With PBE+U, we obtain for monoclinic nickel rhenium oxide Ni5ReO8 (space group Cm) a volume of 11 Å³/atom. Calculations on an isolated sheet of CrCoS2Br2 with PBEsol yield a density of states within about 0.2 eV of the Fermi level of 0.220 states/eV per atom, a spin polarisation near the Fermi level of 30.25 % and a largest spin moment on one atom of 2.511 μB. With LDA, we obtain for hexagonal Pd-Ag compound PdAg3 (space group P-6m2) a volume of 16 Å³/atom. With HSE06@PBE, we obtain for germanium disulfide-II a calculated smallest direct gap of 3.684 eV. Calculations on hexagonal VSnS2Se2 (space group P-6m2) with PBE+D3(BJ) yield a density of states within about 0.2 eV of the Fermi level of 0.583 states/eV per atom. Calculations on triclinic VNbZnCdO7 (space group P1) with PBE yield a hole mass (harmonic mean over directions) of 2.522 m_e. Calculations on rhombohedral AlBiO3 (space group R3c) (under biaxial strain of -1% in the (0001) plane) with RPBE yield a mean electron mass of 0.40 m_e. With PET-MAD-S 1.6 (machine-learned potential), we obtain for trigonal indium gallium arsenide InGaAs2 (space group P3m1) a volume of 26 Å³/atom. Calculations on rhombohedral niobium vanadium molybdenum oxide NbV2MoO6 (space group R3) with PBEsol (remark: doubtful) yield a density of states within about 0.2 eV of the Fermi level of 0.579 states/eV per atom, a spin polarisation near the Fermi level of -19.55 % and a largest spin moment on one atom of 1.202 μB. With PBE, we obtain for LaYAl2O6 (space group I-42m) (-3% biaxial strain in the (001) plane) a strain normal to the (001) plane of 2.460 %. Calculations on AlB2 (space group P6/mmm) with LDA yield a lowest optical phonon at the zone centre (negative if imaginary) of 305.1 cm⁻¹. Calculations on orthorhombic titanium nickel germanide TiNiGe2 (space group Pmn2_1) (-2.25% equibiaxial strain in (001), other strain components zero) with LDA yield a density of states within about 0.2 eV of the Fermi level of 0.354 states/eV per atom, an energy relative to the unstrained cell of 14.12 meV/atom and a mean in-plane stress, positive in tension of -8.030 GPa. With PBEsol, we obtain for TiTaW (space group Imma) (-1.2% uniaxial strain along [001]) a longest distance from Ta to its first shell of neighbours of 3.208 Å and a mean transverse strain of 0.427 %. With r2SCAN, we obtain for Ti3SiC4 (space group P-43m) (on the lattice of Sn3SiC4) a mean electron mass of 0.63 m_e. With vdW-DF-cx, we obtain for orthorhombic Co-Mo compound CoMo2 (space group Fmmm) a lowest optical phonon at the zone centre (negative if imaginary) of 127.5 cm⁻¹. Calculations on rhombohedral Fe-Co-Ni compound Fe2CoNi2 (space group R-3m) with PBEsol yield a density of states within about 0.2 eV of the Fermi level of 1.146 states/eV per atom, a spin polarisation near the Fermi level of -52.79 % and a largest spin moment on one atom of 2.388 μB.